crystal & symmetry & system & functional & remark & result \\
\hline
rhombohedral La$_4$Ir$_2$Te & R-3m & - & r²SCAN+rVV10 & - & cell volume per atom 31.3 A^3/atom \\
orthorhombic Ba$_2$ZnAs$_2$ & Ibam & (1 1 0)-oriented surface, Ba termination above As, from the bulk band edges & r²SCAN+rVV10 & - & electron affinity 1.57 eV \\
diamond cubic Si & - & sulfur-vacancy complex & HSE06 hybrid DFT & another spin is within 0.1 eV & net magnetic moment of the defect with charge 0 0 μB \\
rhombohedral Ba$_2$SrWO$_6$ & R-3 & tungsten on the strontium site & r²SCAN with HSE06 band edges & further charges may be stable & transition level (5+/4+) above E$_v$ 0.95 eV; transition level (5+/4+) below E$_c$ 3.48 eV \\
m-HfO$_2$ & - & complex formed by substitutional barium on the hafnium site and substitutional indium on the hafnium site & HSE06 hybrid DFT & the host may rearrange around Ba_Hf–In_Hf(-1); the host may rearrange around Ba_Hf(0) & pair binding energy (Ba$_{Hf}$[0] + In$_{Hf}$[-] ⇌ (Ba$_{Hf}$–In$_{Hf}$)[-], positive = bound) 0.91 eV \\
tetragonal CaZnSbF & P4/nmm & (1 0 0)-oriented surface, CaZnSbF termination above CaZnSbF, from the bulk band edges & r2SCAN meta-GGA & - & electron affinity 3.06 eV \\
monoclinic AuSbTe & C2/c & (0 1 0)-oriented surface, AuSb termination above Te, from the bulk band edges & HSE06 hybrid DFT & - & ionization potential (IP) 4.90 eV \\
A15 Ta$_3$Sb & - & (2 1 1)-oriented surface, Ta termination above TaSb & r2SCAN meta-GGA & - & specific surface energy 2.06 J m⁻² \\
orthorhombic Fe$_2$CoAl & Immm & (0 1 1)-oriented surface, a half layer of Al termination above Fe & r2SCAN meta-GGA & - & average surface stress (f$_{xx}$ + f$_{yy}$)/2 (positive in tension) 2.4 N/m \\
Ag2HgSnTe2Se2(001) & C2, monoclinic & terminated by half a layer of Hg, with Te beneath, from the bulk band edges & HSE06 hybrid DFT & - & ionization potential (IP) 5.42 eV \\
cubic Y$_3$GaN & Pm-3m & (1 0 0)-oriented surface, YGa termination above Y$_2$N & r2SCAN meta-GGA & - & workfunction 2.84 eV \\
rhombohedral Tm$_6$ReO$_{12}$ & R-3 & (21-34)-oriented surface, Tm$_6$ReO$_{12}$ termination above Tm$_6$ReO$_{12}$, from the bulk band edges & r2SCAN meta-GGA & 4f levels left out & electron affinity 3.70 eV \\
L12 Pt3Sn & Pm-3m & (100) surface, ending in 2 Pt over PtSn & r2SCAN meta-GGA & - & workfunction 5.48 eV \\
orthorhombic Y$_2$ZnS$_4$ & Pnma & substitutional lithium on the zinc site, in the growth regime where the defect forms most readily & r²SCAN with HSE06 band edges & further charges may be stable & ΔH$_f$ (E$_F$ = E$_{VBM}$ + E$_g$/2) -0.02 eV \\
monoclinic SrB$_2$S$_4$ & P2$_1$/c & boron on the sulfur site, crystallographic site 4e, x/a = 0.47, y/b = 0.2, z/c = 0.06 & HSE06 hybrid DFT & further charges may be stable & double acceptor level (-/2-) above E$_v$ 2.89 eV; double acceptor level (-/2-) below E$_c$ 0.94 eV \\
Rb2ZnI4 & P21/m & (010) surface, ending in I over Rb2ZnI2 & r²SCAN+rVV10 & - & perpendicular relaxation of the outermost iodine atoms away from the slab's central plane -0.04 Å \\